{"compound": "CrTiCN", "space_group": "Pmmm", "system": "shear strain of +1.5% between the [010] and [001] directions", "method": "PBEsol", "mean NN distance [angstrom]": 2.065, "shortest center-to-vertex distance in the Cr coordination polyhedron [angstrom]": 2.065, "maximum first-shell Cr–neighbour separation r_max [angstrom]": 2.103}
{"compound": "MgPt2", "space_group": "Fd-3m", "system": "on the lattice of NaPt2", "method": "PBE", "mean NN distance [angstrom]": 2.833, "mean distance d_avg of the 16 nearest atoms from the Mg site [angstrom]": 3.176}
{"compound": "tungsten diselenide (WSe2)", "system": "sheet, uniaxial strain of +6% in the sheet plane, transverse to the shortest primitive vector, no Poisson relaxation", "method": "PBEsol", "mean NN distance [angstrom]": 2.540, "thickness between the outermost atoms [angstrom]": 3.703, "shortest center-to-vertex distance in the W coordination polyhedron [angstrom]": 2.504, "maximum first-shell W–neighbour separation r_max [angstrom]": 2.859}
{"compound": "LuNaSSe", "space_group": "I41md", "system": "+1.5% uniaxial strain along [110], other dimensions held", "method": "PBE", "mean NN distance [angstrom]": 2.736, "shortest center-to-vertex distance in the S coordination polyhedron [angstrom]": 2.655, "maximum first-shell S–neighbour separation r_max [angstrom]": 3.008}
{"compound": "Ba3Ti2SnO9", "space_group": "Pmm2", "system": "+1.6% uniaxial strain along [100], other dimensions held", "method": "PBE", "mean NN distance [angstrom]": 2.142, "shortest center-to-vertex distance in the Sn coordination polyhedron [angstrom]": 2.071, "maximum first-shell Sn–neighbour separation r_max [angstrom]": 2.122}
{"compound": "Ti4AlSi3", "space_group": "Pm", "system": "-2.4% biaxial strain in (010), no Poisson relaxation", "method": "r2SCAN", "mean NN distance [angstrom]": 2.466, "shortest center-to-vertex distance in the Si coordination polyhedron [angstrom]": 2.386, "maximum first-shell Si–neighbour separation r_max [angstrom]": 2.734}
{"compound": "Fe3O5", "space_group": "Amm2", "system": "+4.5% shear strain between [010] and [100]", "method": "PBE", "mean NN distance [angstrom]": 1.881, "shortest center-to-vertex distance in the O coordination polyhedron [angstrom]": 1.822, "maximum first-shell O–neighbour separation r_max [angstrom]": 2.115}
{"compound": "Ti2Si3C5", "space_group": "R3m", "system": "+3% biaxial strain in the (0001) plane, other dimensions held", "method": "PBE", "mean NN distance [angstrom]": 1.962, "shortest center-to-vertex distance in the C coordination polyhedron [angstrom]": 1.914, "maximum first-shell C–neighbour separation r_max [angstrom]": 2.107}
{"compound": "BN", "space_group": "P-6m2", "system": "+2% biaxial strain in the (0001) plane, other dimensions held", "method": "rev-vdW-DF2", "mean NN distance [angstrom]": 1.479, "shortest center-to-vertex distance in the B coordination polyhedron [angstrom]": 1.479, "maximum first-shell B–neighbour separation r_max [angstrom]": 1.479}
{"compound": "Ga4As3Sb", "space_group": "Cm", "system": "on the lattice of In4As3Sb", "method": "PBEsol", "mean NN distance [angstrom]": 2.641, "mean distance d_avg of the 4 nearest atoms from the Ga site [angstrom]": 2.686}
{"compound": "GaGe2SbS5", "system": "sheet, on the lattice of ScGe2SbS5", "method": "PBE", "mean NN distance [angstrom]": 2.630, "thickness between the outermost atoms [angstrom]": 12.25, "mean distance d_avg of the 6 nearest atoms from the Ga site [angstrom]": 2.619}
{"compound": "MgSn2TeO6", "space_group": "Fm-3m", "system": "at the lattice parameters of MgPb2TeO6", "method": "r2SCAN", "mean NN distance [angstrom]": 2.117, "mean distance d_avg of the 12 nearest atoms from the Sn site [angstrom]": 2.824}
{"compound": "Ge4WPbO8", "space_group": "P2/m", "system": "at the lattice parameters of Ge4WSnO8", "method": "PBEsol", "mean NN distance [angstrom]": 1.901, "mean distance d_avg of the 6 nearest atoms from the Pb site [angstrom]": 2.422}
{"compound": "lanthanum tantalate (LaTaO4)", "space_group": "P-4m2", "system": "at the lattice parameters of YTaO4", "method": "PBE", "mean NN distance [angstrom]": 2.151, "mean distance d_avg of the 4 nearest atoms from the La site [angstrom]": 2.285}
{"compound": "Zr6C5", "space_group": "C2/m", "method": "r2SCAN", "remark": "doubtful", "mean NN distance [angstrom]": 2.273, "unit cell dimension b [angstrom]": 10.01}
{"compound": "MnFeCo3Ni3", "space_group": "P-4m2", "system": "-3% biaxial strain in (001), no Poisson relaxation", "method": "r2SCAN", "mean NN distance [angstrom]": 2.405, "shortest center-to-vertex distance in the Co coordination polyhedron [angstrom]": 2.405, "maximum first-shell Co–neighbour separation r_max [angstrom]": 2.517}
{"compound": "Ga7N4P3", "space_group": "R3m", "system": "uniaxially strained by +3% along [0001], zero transverse strain", "method": "PBEsol", "mean NN distance [angstrom]": 2.083, "shortest center-to-vertex distance in the P coordination polyhedron [angstrom]": 2.256, "maximum first-shell P–neighbour separation r_max [angstrom]": 2.427}
{"compound": "SnGeSTe", "space_group": "Cm", "system": "-3% uniaxial strain along [010], other dimensions held", "method": "PBE", "mean NN distance [angstrom]": 2.672, "shortest center-to-vertex distance in the S coordination polyhedron [angstrom]": 2.578, "maximum first-shell S–neighbour separation r_max [angstrom]": 2.723}
{"compound": "HfTi2Si2", "space_group": "I4/mmm", "system": "on the lattice of HfNi2Si2", "method": "PBE", "mean NN distance [angstrom]": 2.328, "mean distance d_avg of the 4 nearest atoms from the Ti site [angstrom]": 2.336}
{"compound": "ordered CdS0.5Se0.5", "space_group": "P3m1", "system": "uniaxially strained by +1.5% along [11-20], zero transverse strain", "method": "PBEsol", "mean NN distance [angstrom]": 2.568, "shortest center-to-vertex distance in the S coordination polyhedron [angstrom]": 2.531, "maximum first-shell S–neighbour separation r_max [angstrom]": 2.561}
{"compound": "ZnSO4", "space_group": "Pnma", "system": "-3% biaxial strain in the (100) plane, other dimensions held", "method": "PBE", "mean NN distance [angstrom]": 1.568, "shortest center-to-vertex distance in the Zn coordination polyhedron [angstrom]": 1.988, "maximum first-shell Zn–neighbour separation r_max [angstrom]": 2.258}
{"compound": "sodium chloride (NaCl)", "space_group": "P6_3mc", "system": "at the lattice parameters of AgCl", "method": "PBEsol", "mean NN distance [angstrom]": 2.542, "mean distance d_avg of the 4 nearest atoms from the Na site [angstrom]": 2.548}
{"compound": "Ti2S3Se", "system": "sheet", "method": "r2SCAN", "mean NN distance [angstrom]": 2.438, "thickness between the outermost atoms [angstrom]": 2.965, "unit-cell parameter a [angstrom]": 3.455, "unit cell dimension b [angstrom]": 5.989, "mean distance d_avg of the 6 nearest atoms from the Ti site [angstrom]": 2.457}
{"compound": "BiInSTe2", "system": "sheet", "method": "PBE", "mean NN distance [angstrom]": 2.900, "thickness between the outermost atoms [angstrom]": 6.956, "unit-cell parameter a [angstrom]": 4.260, "mean distance d_avg of the 6 nearest atoms from the In site [angstrom]": 3.025}
{"compound": "Zn2PI", "system": "sheet, at the lattice parameters of Zn2PBr", "method": "PBEsol", "mean NN distance [angstrom]": 2.379, "thickness between the outermost atoms [angstrom]": 3.800, "mean distance d_avg of the 3 nearest atoms from the I site [angstrom]": 2.736}
{"compound": "Li2MnCoP2", "space_group": "P-4m2", "system": "+1% biaxial strain in (001), no Poisson relaxation", "method": "PBE", "mean NN distance [angstrom]": 2.365, "shortest center-to-vertex distance in the Li coordination polyhedron [angstrom]": 2.636, "maximum first-shell Li–neighbour separation r_max [angstrom]": 2.771}
{"compound": "lanthanum lutetium oxide (LaLuO3)", "space_group": "P3m1", "method": "PBE", "remark": "doubtful", "mean NN distance [angstrom]": 2.263}
{"compound": "In2Ge2O5", "space_group": "P-3m1", "system": "at the lattice parameters of Sc2Ge2O5", "method": "rVV10", "mean NN distance [angstrom]": 2.246, "mean distance d_avg of the 3 nearest atoms from the In site [angstrom]": 2.080}
{"compound": "InAl2P2As", "space_group": "Imm2", "system": "at the lattice parameters of GaAl2P2As", "method": "PBEsol", "mean NN distance [angstrom]": 2.363, "mean distance d_avg of the 4 nearest atoms from the In site [angstrom]": 2.500}
{"compound": "InCr3O4Cl4", "system": "sheet, in-plane strain: -1.5%, biaxial", "method": "PBEsol", "mean NN distance [angstrom]": 2.094, "thickness between the outermost atoms [angstrom]": 5.269, "shortest center-to-vertex distance in the Cr coordination polyhedron [angstrom]": 1.933, "maximum first-shell Cr–neighbour separation r_max [angstrom]": 2.035}
{"compound": "copper monotelluride (CuTe)", "system": "sheet, in-plane strain: +0.5%, biaxial", "method": "PBEsol", "mean NN distance [angstrom]": 2.578, "thickness between the outermost atoms [angstrom]": 3.796, "shortest center-to-vertex distance in the Cu coordination polyhedron [angstrom]": 2.578, "maximum first-shell Cu–neighbour separation r_max [angstrom]": 2.685}
{"compound": "SnZrO3", "space_group": "Pm-3m", "system": "on the lattice of PbZrO3", "method": "LDA", "mean NN distance [angstrom]": 2.224, "mean distance d_avg of the 12 nearest atoms from the Sn site [angstrom]": 2.905}